First-principles data

crystal & symmetry & system & method & remark & result \\
\hline
intermetallic IrAl3 & No. 194 & Na3As structure, under uniaxial tensile stress along [2-1-10] & RPBE & not checked against measurements; in r2SCAN an instability sets in before the peak & ε_eng at peak tensile stress 25 % \\
amorphous In-Ga oxide (In:Ga = 1:5) & - & O atom (bonded to 1 In and 3 Ga; to 1 In and 2 Ga without the defect; 2.87 Å from the defect) at interstitial H (charge -1; as H on metal; nearest metals Ga at 1.5 Å, Ga at 2.6 Å, Ga at 2.7 Å, In at 2.8 Å and Ga at 3.1 Å) & LAK on r2SCAN geometries & such values missed their lab check; a learned potential made the glass; usually not the lowest form at this charge; includes a lasting rearrangement of the glass & C_Q(¹⁷O) -2.03 MHz \\
ordered Mg0.5Zn0.5O & No. 26 & Ge_Mg, ordered alloy, under the most favorable growth conditions for the defect, Δμ_Ge = 0 eV and Δμ_Mg = -2.91 eV relative to the elemental phases & r2SCAN with HSE06 band edges & the host itself is unstable; the chemical potentials are unsure; not checked against measurements & E_f(q = +2, EF = E_VBM) -5.08 eV; defect formation energy with EF halfway between the VBM and CBM -1.21 eV \\
surface reaction SiClF3_ad → SiF3_ad + Cl_ad on Si-terminated WSi2(112) (tetragonal phase) in the presence of 9.6 coadsorbed F per nm² & - & surface cell area 1.24 nm² & rev-vdW-DF2 & the barrier may be too high, as the path starts above the reactants' lowest state; the surface itself rearranges; the layer rearranges into a higher form than its reference, and a lower one may exist; may include a further rebuilding of the surface & transition-state Si–Cl bond length for the bond being broken 2.25 angstrom; abs(ν_imag) at the TS, rigid slab 94 cm⁻¹; Bader charge on the adsorbate in the transition state (net) -0.26 e; ΔZPE‡ (forward) -0.03 eV \\
single Cl atom adsorbed on Ag(100) & - & - & transition-state theory on r2SCAN+rVV10 & this method missed its lab check on barriers; only a scale, as the barrier is under 3 kT & k_hop per path along the easiest direction (T = 400 °C) 8e+10 s⁻¹ \\
ruthenium (10-10) surface, bare before adsorption, with 6.5 × 10¹⁴ S atoms/cm² adsorbed & - & removal of one surface atom as Ru(g), 0.92 nm² surface cell & r2SCAN+rVV10 & not checked against measurements; an upper bound; r2SCAN+rVV10's magnetism here may be an artefact & energy required for removal at the least strongly held site found, any ligands being taken from the surface 7.69 eV \\
Ga-Zn-O in the amorphous phase (Ga:Zn at. ratio 1:5) & - & Zn atom (neighbours O at 1.93, 1.94, 2.09 and 2.19 Å; nearest metal Zn at 2.80 Å; 3.3 Å from the defect) at an O vacancy (charge +2; the missing O was bonded to 4 Zn; nearest metals Zn at 2.0 Å, Zn at 2.2 Å, Zn at 2.6 Å, Zn at 2.9 Å and Zn at 3.3 Å) & LAK on r2SCAN geometries & such values missed their lab check; a learned potential made the glass; the sign means little, as η is near 1 & C_Q (e²qQ/h) of ⁶⁷Zn 32.4 MHz; asymmetry ηQ of the quadrupole coupling tensor 0.91 \\
non-crystalline SiO2 layer over a non-crystalline InGaZnO4 underlayer & - & In atom (bonded to 3 O at 2.03 to 2.18 Å and 1 In at 2.75 Å; 2.9 Å from the defect's centre; 1.1 Å into the amorphous InGaZnO4 from the interface) at an O vacancy with added H (charge +1; 1.3 Å into the amorphous SiO2 from the interface) in a stack & HSE06 & one small model of the interface; includes a wider rearrangement of the stack; atoms move off their sites; the passivant doesn't stay bonded at the defect; a lower structure may be missing & net charge on In from ground-state IAO population analysis 0.80 e \\
otherwise hydrogen-terminated Si(110) surface & - & band of the rock of GeH3 bonded to Si (mixed with the motion of the slab's own bonds; 4 modes per cell) at the reacting site after the step Ge2H6(g) → GeH3* + GeH3* (at two top atoms that face each other across a trough (bare Si and bare Si)), cell area 1.3 nm² & rev-vdW-DF2 & the product may have lower forms; less sure, as it couples to atoms that were held & intensity-weighted ⟨ν̃_harm⟩ 463 cm⁻¹ \\
cubic SrTiO3 (Pm-3m) with Ta on 3.7% of the Ti sites (6.2×10²⁰ cm⁻³) & - & periodic array of neutral dopants, at the undoped r2SCAN lattice, no spin-orbit coupling & TASK on r2SCAN geometries & not checked against measurements; forms that distort the whole host were lower & impurity scattering potential for electrons (rms matrix element times cell volume) at q = 0.54 Å⁻¹ and 0.04 eV from the conduction band edge 5 eV Å³ \\
iridium (100) surface, bare before adsorption, with 0.9 × 10¹⁴ F atoms/cm² adsorbed & - & reaction HF(g) → F(surface) + 1/2 H2(g), 1.18 nm² surface cell & rev-vdW-DF2//r2SCAN+rVV10 & r2SCAN+rVV10 missed its lab check & average reaction energy from zero to this coverage 0.02 eV \\
antipolar Pbca phase of Hf0.5Zr0.5O2 with La and P substituted on 9.38% and 9.38% of the cation sites, respectively & - & cell and ions relaxed to zero stress, single Hf13Zr13La3P3O64 SQS cell & LDA & not checked against measurements & pseudocubic short-axis length 5.044 angstrom; pseudocubic lattice parameter bpc, with apc ≤ bpc ≤ cpc 5.068 angstrom; maximum pseudocubic lattice parameter 5.264 angstrom \\
an O vacancy near the interface of SiO2 on the polar faces of Al0.25Ga0.75N & - & 1.1 Å into the amorphous SiO2 from interface 2, the N face, (000-1), of Al0.25Ga0.75N against SiO2, total charge 0, reaction: Si-Si + H2O → Si-OH + H-Si & r2SCAN + harmonic transition-state theory & one path at one site in one model; the bonds that change differ from those named; an end point may not be fully relaxed; more than one step, with one saddle converged; the reactants have a lower arrangement; only H's modes are counted, with one too many at the saddle; no tunnelling; not checked against measurements & hydrogen/deuterium rate ratio of the forward reaction at 125 °C 1.7; hydrogen/deuterium rate ratio of the forward reaction at 400 °C 1.4 \\
bare (110) face of GaAs & - & N atom (in C6H18N3Ti; bonded to 2 C and Ti; one of 2 alike) of the adsorbed product of the step Ti(NMe2)4 → Ti(NMe2)3* + NMe2*, adsorbate coverage of 0.74 per nm² & HSE06 ΔSCF on r2SCAN+rVV10 geometries & its lab check passed, but had no case like this; the product may have lower forms; less sure, as electrons probably drifted into a level that the hole pulls down & N 1s BE (vs. E_vac of the adsorbate-free surface, one-point calibration to experiment) 403.52 eV \\
PtAl2 (platinum dialuminide) & No. 225 & K_Pt, element-rich limits at μi = μi(pure element) or where a vacancy formation energy reaches zero, other compounds neglected & r²SCAN & not checked against measurements & K impurity formation energy in the Pt-rich limit, referenced to bulk K 5.53 eV; K impurity formation energy in the Al-rich limit, referenced to bulk K 2.63 eV \\
anatase TiO2 & I41/amd & vacancy of O next to interstitial H, charge +1, C2v symmetry, local vibrational mode: the highest of 2 & HSE06 at r2SCAN's lattice & the H fills the vacancy & harmonic frequency calculated in the 72-atom host supercell with one k-point 1281 cm⁻¹ \\